According to r2SCAN meta-GGA, UPt4Au in F-43m has a density of 18.83 g cm⁻³, a signed distance to the hull of all other phases (positive above) of -78 meV/atom, a cohesion energy of 5.95 eV atom⁻¹ and a D(EF) of 0.52 per eV per atom.
At the r2SCAN meta-GGA level, Hf2TaSe2S4 in R-3m shows an E_f of -1.5 eV atom⁻¹.
At the r2SCAN meta-GGA level, Nb3Ru intermetallic in Pm-3n shows a density of 9.28 g cm⁻³, a signed distance to the hull of all other phases (positive above) of 9 meV/atom, a cohesion energy of 6.64 eV atom⁻¹ and a D(EF) of 0.75 per eV per atom.
According to r²SCAN+U, at the ground state's structure, strontium hexafluorogermanate in R-3m has an estimated depth of the Eu²⁺ 5d level below the conduction band minimum of -0.38 eV.
According to RPBE, a (111)-oriented surface of Cu6ZnAl intermetallic in Fm-3m has an adsorption energy of atomic hydrogen at the GGA-RPBE level of -0.09 eV, an E_ads of CH3 (RPBE) of 1.03 eV and a DFT-RPBE adsorption energy of atomic hydrogen minus that of CH3 of -1.11 eV.
At the vdW-DF-cx level, TlSeO2F in P2_1/m shows an E_f of -1.1 eV atom⁻¹.
According to LDA, a 2:1 CN:As mixed monolayer on the carbon face of cubic (3C) SiC(111) strained by −3% (remark: counted from the hydrogen-terminated face) has a change in surface stress of -5.96 N/m.
According to HSE06 configuration-coordinate curves, Ba in 20 nm of Ga23In13N36 has an electron capture barrier height of 0.0953 eV.
At the r²SCAN+rVV10 level, a (10-10)-oriented surface of Pt2Ga3 intermetallic in P-3m1 shows a surface energy σ of 1.4 J/m².
According to r2SCAN meta-GGA, BaAuGa3 in I4mm has a magnetization M of 0.0 Bohr magnetons per atom.
According to r2SCAN meta-GGA, rubidium calcium bismuth oxide (RbCaBi2O6) in Pmc2_1 has a density of 7.14 g cm⁻³, a cohesion energy of 4.05 eV atom⁻¹ and a D(EF) of 0.112 per eV per atom.
At the r²SCAN+rVV10 level, K3Cu3Se2S in Cmcm shows a calculated bandgap energy of 1.7 eV.